Calculated properties

- La2Al2S in R-3m, rhombohedral: r²SCAN ρ(300 K) 59.8 uOhm cm
- BaLuTe2 in R-3m, rhombohedral, keeping the BaLaTe2 lattice: PBEsol ρ(300 K) 36.9 uOhm cm